We ran DFT (PBEsol) on the (111) face of CaTl₃ in Pm-3m (film thickness 16.5 Å) and found that its work function is 3.56 eV. We ran HISS on a (100) thin film of Cu₅Zn₂Al (thickness ≈ 7 Å, indexed as {110} in the underlying tetragonal cell, Sn substituted for the outermost Al) and found that its work function is 4.46 eV.